Calculated properties

According to B3LYP-D4/C-PCM, the solute SiH2(OH)-SiH2F in liquid H2O (reactant, before attack at the bond written as a dash) has an interatomic distance r(Si-Si) for the bond to the departing group of 2.351 angstrom.
At the B3LYP-D4/C-PCM level, the third transition state in the aqueous cleavage of the Si-Si bond of Si(SiH3)2(OH)-SiH3 (a cluster model of silicon) by HO2⁻ (keeping its O-O bond) (3 further explicit waters, etchant at 1 mol/L, associative path; at this point: H transfer) shows an interatomic distance r(Si-Si) for the bond to the departing group of 3.976 angstrom and an imaginary frequency (absolute value) of 932 cm⁻¹.